Computed values

Task: estimate the RPBE result for tetragonal iron distannide (FeSn₂) (P4/mmm).
Answer: E_form 0.2 eV/atom

Q: What does PET-OMAD-S (machine-learned potential) give for trigonal Ag₂CuClBr₂ (P3m1)?
A: The E_form is -0.3 eV/atom.

Task: estimate the DFT-PBEsol result for Ti2CdSi (I4/mmm).
Answer: E_form -0.3 eV/atom

Q: What does DFT-PBE give for MgMn6Ge6 (P6/mmm)?
A: The E_form is -0.2 eV/atom.

Q: What does PET-OMat-S+D3(BJ) (machine-learned potential) give for trigonal SnSSe (P3m1) (P3m1 order with 20% unlike pairs)?
A: The E_form is -0.5 eV/atom.

Task: estimate the SCAN result for InScN2 (P-4m2).
Answer: E_form -1.0 eV/atom

Q: What does DFT-PBE give for trigonal cadmium mercury telluride (Cd₅HgTe₆) (P3m1)?
A: The E_form is -0.4 eV/atom.

Task: estimate the DFT-PBEsol result for tetragonal aluminum strontium vanadium oxide (AlSr₂VO₆) (P4/mmm).
Answer: E_form -3.1 eV/atom

Task: estimate the PBE+D3(BJ) result for orthorhombic Al₂SbPO₈ (P222).
Answer: E_form -1.9 eV/atom

Q: What does SevenNet-0 (machine-learned potential) give for monoclinic In₂AlPSb₂ (Cm)?
A: The E_form is -0.2 eV/atom.

Q: What does MACE-MPA-0 (machine-learned potential) give for BiSbSe3 (R3m) (remark: doubtful: it relaxed to a cell whose proportions differ from the given one's by over 8%)?
A: The E_form is 0.1 eV/atom.

Task: estimate the DFT-r2SCAN result for hexagonal cesium copper iodide (CsCuI₃) (P6₃/mmc) (remark: doubtful: it includes the strain energy of another functional's geometry).
Answer: E_form -0.9 eV/atom